NaNiNO4 (space group Pnma, No. 62) was studied in PBE+U, where its a equals 10.28 angstrom, its b-axis lattice constant equals 3.589 angstrom and its lattice parameter c equals 9.829 angstrom.
Y2Sc3Ga2N7 (space group Imm2, No. 44) was studied in PET-MAD-S 1.6+D3(BJ) (machine-learned potential), where its atomic volume equals 11.7 Å³/atom.
Fe2PtPd (space group Pmm2, No. 25) was studied in GGA-PBEsol, where its magnetic moment equals 1.59 μB per atom.
Within GGA-PBE, Ti2InCN2 (space group Cm, No. 8) (-1% uniaxial strain along [100]) is found to have an a of 13.65 angstrom, a b-axis lattice constant of 3.135 angstrom, a lattice parameter c of 6.377 angstrom, a volumetric mass density of 6.273 g/cm3, a mean distance to the closest neighbouring atom of 2.125 angstrom and a distance from carbon to the closest atom in its first coordination shell of 2.092 angstrom.